{"compound": "PbBr₂", "space_group": "P-3m1, No. 164", "system": "(0001)-oriented surface", "method": "r²SCAN+rVV10", "surface energy [J/m²]": 0.09}
{"compound": "AcCdAsSe", "space_group": "Pmmn, No. 59", "system": "(102)-oriented surface", "method": "r²SCAN+rVV10", "surface energy [J/m²]": 0.71}
{"compound": "Mg₂ZrRh₂", "space_group": "I4/mmm, No. 139", "system": "(001)-oriented surface", "method": "r2SCAN", "surface energy [J/m²]": 0.66}
{"compound": "Ni₄CuGa₃", "space_group": "Im-3m, No. 229", "system": "(110)-oriented surface, spin-restricted", "method": "r2SCAN", "surface energy [J/m²]": 1.48}
{"compound": "CsRb₃Lu₄O₈", "space_group": "R-3m, No. 166", "system": "(01-12)-oriented surface", "method": "r2SCAN", "surface energy [J/m²]": 0.53}
{"compound": "Na₄In₂Te₃", "space_group": "R-3m, No. 166", "system": "(01-18)-oriented surface", "method": "r²SCAN+rVV10", "surface energy [J/m²]": 0.32}
{"compound": "TiO(NO₃)₂", "space_group": "C2/c, No. 15", "system": "(100)-oriented surface", "method": "r²SCAN+U+rVV10", "surface energy [J/m²]": 0.10}
{"compound": "Zr₂TiSi₂", "space_group": "P4/mbm, No. 127", "system": "(210)-oriented surface", "method": "r2SCAN", "surface energy [J/m²]": 2.23}
{"compound": "Sr3Ca3RhPd2", "space_group": "P-62m", "system": "(10-10) surface", "method": "r²SCAN+rVV10", "surface energy [J/m²]": 0.64}
{"compound": "TaFeCo", "space_group": "Imma, No. 74", "system": "(121)-oriented surface", "method": "r2SCAN", "surface energy [J/m²]": 2.78}
{"compound": "Tl₂SiO₅", "space_group": "C2/c, No. 15", "system": "(10-1)-oriented surface", "method": "r2SCAN", "surface energy [J/m²]": 0.68}
{"compound": "ZrW2N4", "space_group": "Pbcn", "system": "(100) surface", "method": "r2SCAN", "remark": "may be polar", "surface energy [J/m²]": 3.90}
{"compound": "MnNb11As2Te14", "space_group": "Pm", "system": "(001) surface", "method": "r2SCAN", "surface energy [J/m²]": 0.34}
{"compound": "Cu2ZnSnTeSe3", "space_group": "Cm", "system": "(20-1) surface", "method": "r²SCAN+rVV10", "surface energy [J/m²]": 0.54}
{"compound": "BaGeP2", "space_group": "I-42d", "system": "(211) surface", "method": "r²SCAN+rVV10", "remark": "may be polar", "surface energy [J/m²]": 0.80}
{"compound": "Sc4Ag3Zn3", "space_group": "P4/mmm", "system": "(110) surface", "method": "r2SCAN", "surface energy [J/m²]": 1.30}